DFT results

1. Al₄FeMn [P4/mmm]: GGA-PBEsol compression modulus 153 GPa
2. CoRh₂Mo [I4/mmm]: HSE magnetization M 0.61 μ_B/atom
3. AgScGe [P6̄m2]: PET-OMAD-S (machine-learned potential) compression modulus 95 GPa
4. Sc₂Se [P6₃/mmc]: HSE12s calculated bandgap energy 0.00 eV
5. SnRuSe [P2₁/c]: MS1 calculated bandgap energy 0.00 eV
6. Au₂Ag₄Pd₃Mn₂ [C2/m]: GGA-PBEsol calculated bandgap energy 0.00 eV
7. Bi₂Sb₂Se₃Te₃ [C2/m], neutral vacancy on the Te sublattice (V(Te)) (6-fold site), vs. pure elements, 30 atoms/cell: optB88-vdW (remark: doubtful: it includes the strain energy of another functional's geometry) defect formation enthalpy ΔHf 1.80 eV
8. Al₂AuZr₂ [P4/mbm], Pd dopant on an Au site (Pd(Au)), on 1 of 8 sublattice sites: r²SCAN DOS within ~0.4 eV of EF 0.388 states/eV per atom